{"formula": "bulk LaF3", "sg": "P-3c1", "case": "etch reaction LaF3(s) + 2 H2O(g) → LaF(OH)2(g) + 2 HF(g)", "xc": "rev-vdW-DF2//r²SCAN+rVV10", "remark": "only r2SCAN+rVV10 has a lab check's verdict", "ΔE_rxn per atom removed (overall reaction) [eV]": 5.32}
{"formula": "AlF adsorbed on the Rh(100) surface", "xc": "detailed balance with unit sticking on RPBE//rev-vdW-DF2", "remark": "the same calculation in rev-vdW-DF2 missed its lab check on binding energies", "common logarithm of the desorption rate coefficient k_des in s⁻¹ at 200 °C": -17.5, "common logarithm of the desorption rate coefficient k_des in s⁻¹ at 300 °C": -11.7, "common logarithm of the desorption rate coefficient k_des in s⁻¹ at 400 °C": -7.7}
{"formula": "CH₂CH₂CO* dissociation to CHCH₂CO* + H* at the (100) surface of iridium", "xc": "RPBE//rev-vdW-DF2", "remark": "not checked against measurements", "ΔE_rxn (species adsorbed separately) [eV]": -0.23}
{"formula": "Si₄O₅N₂ (amorphous)", "case": "reaction Si-O + HCl → Si-Cl + H-O of one molecule with one Si-O bond, at one 1.62 Å bond picked as typical, with the attacked Si bonded to 3 O and 1 N, and the leaving O to 2 Si at an angle of 124° to the bond, in the product", "xc": "r²SCAN+rVV10", "remark": "a learned potential made the glass; the attacked bond doesn't fully break", "interatomic distance from the attacked Si center to the leaving-group O [Å]": 1.88, "distance from the molecule-derived Cl to the attacked Si site [Å]": 2.19, "Cl–H distance (Cl from the molecule, H the transferred atom) [Å]": 3.46, "distance between the leaving O and the transferred H [Å]": 0.98}
{"formula": "H-covered Ge(110) surface, apart from the reacting sites", "case": "reaction Si(SiH3)4(g) → Si(SiH3)3* + SiH3* (dissociative adsorption) at two bonded surface atoms (bare Ge and bare Ge), 1.36 nm² cell", "xc": "transition-state theory on rev-vdW-DF2//r²SCAN+rVV10", "remark": "r2SCAN+rVV10 missed its lab check on barriers", "log10 k (s⁻¹) for barrier crossing from the adsorbed state, 300 °C": 3.8, "log10 k (s⁻¹) for barrier crossing from the adsorbed state, 400 °C": 5.1, "log10 k (s⁻¹) for barrier crossing from the adsorbed state, 500 °C": 6.1}
{"formula": "added Au atom in a-Ti₃₅Al₁₅N₅₀", "case": "relaxed from the largest voids, mean over sites", "xc": "r²SCAN", "remark": "a learned potential made the glass", "Au Bader charge at the local minimum [e]": -1.52, "QTAIM atomic volume of Au at the equilibrium position [Å3]": 28.5, "magnetic moment on Au at its relaxed site [Bohr magnetons]": 0, "shortest Au–X distance (X = any atom), relaxed geometry [Å]": 2.39}
{"formula": "aqueous cleavage of the Ge-O bond of Ge(GeH3)(OH)2-OGeH3 (a cluster model of germanium's native oxide) by acid hydrolysis with H3O⁺", "case": "3 further explicit waters, etchant at 1 mol/L, associative path", "xc": "ωB97M-V/SMD//B3LYP-D4", "remark": "this method missed its lab check; the change with temperature is unreliable; probably too high, as the hydronium must stay beside the bond", "ΔG‡ at 80 °C (maximum rise in G from the reactants or any prior minimum) [kJ mol⁻¹]": 53.6, "decadic logarithm of the Eyring–Polanyi rate per bond in s⁻¹ at 80 °C with etchant at 1 mol dm⁻³": 4.9, "ΔG‡ at 160 °C (maximum rise in G from the reactants or any prior minimum) [kJ mol⁻¹]": 70.9, "decadic logarithm of the Eyring–Polanyi rate per bond in s⁻¹ at 160 °C with etchant at 1 mol dm⁻³": 4.4}
{"formula": "a-InZnO (In:Zn = 1:2)", "case": "O atom (bonded to 3 In and 1 Zn; 3.16 Å from the defect) at an O vacancy (charge +2; the missing O was bonded to 2 In and 2 Zn; nearest metals Zn at 2.1 Å, Zn at 2.3 Å, In at 2.4 Å, In at 2.4 Å and Zn at 2.8 Å)", "xc": "HSE06 on r²SCAN geometries", "remark": "such values missed their lab check; a learned potential made the glass; includes a lasting rearrangement of the glass", "¹⁷O C_Q [MHz]": -3.33}
{"formula": "aqueous cleavage of the Ge-Ge bond of GeH2-Ge on an edge of a ten-atom cage cut from germanium and capped with H, as on a (100) face (a cluster model of germanium) by HF", "case": "3 further explicit waters, etchant at 1 mol/L, direct path with no adduct", "xc": "LC-ωPBE-D3(BJ)/SMD//B3LYP-D4", "remark": "this method missed its lab check; the change with temperature is unreliable; ωB97M-V's barriers for Ge and SiGe are far above those from measured etch rates", "decadic logarithm of the Eyring–Polanyi rate per bond in s⁻¹ at 80 °C with etchant at 1 mol dm⁻³": -14.7}
{"formula": "second transition state in the aqueous cleavage of the Si-C bond of SiH-CH2 at a corner of the cage Si4(CH2)6, whose other corners bear H (a cluster model of SiC) by OH⁻", "case": "3 further explicit waters, etchant at 1 mol/L, direct path with no adduct; at this point: H transfer", "xc": "B3LYP-D4/C-PCM", "Si–C distance to the leaving group [Å]": 4.230, "magnitude of the imaginary vibrational frequency [1/cm]": 301}
{"formula": "reaction of F⁻ with the SiGe oxide cluster model Ge(OH)₃-OSiH₃ that breaks the Ge–O bond in aqueous solution", "case": "6 further explicit waters, etchant at 1 mol/L, associative path", "xc": "PBE0-D3(BJ)/SMD//B3LYP-D4", "remark": "this method missed its lab check", "G(reactant complex) − G(separated reactants) at 25 °C [kJ mol⁻¹]": -4.5, "ΔG_TS1 relative to the sum of the isolated reactants (Ge–F bond making, T = 25 °C) [kJ mol⁻¹]": 29.0, "ΔG of the adduct intermediate with respect to the separate reactants at 25 °C [kJ mol⁻¹]": 1.7, "Gibbs free energy of TS2 (Ge–O bond cleavage) relative to the separated reactants at 25 °C [kJ mol⁻¹]": 47.3, "G_rel of the product complex (25 °C, reference: infinitely separated reactants) [kJ mol⁻¹]": 16.3}
{"formula": "fluorinated bixbyite Y2O3(111), with 3.1 F per nm²", "case": "ligand transfer F* + TiCl4 → Cl* + TiFCl3, which hands Cl to a top Y atom (originally bonded to 3 O and 3 F), 1.94 nm² cell", "xc": "RPBE//r²SCAN+rVV10", "remark": "r2SCAN+rVV10 missed its lab check on barriers; the saddle covers only part of the step", "energy of the TS referenced to the separated reactants [eV]": 0.23}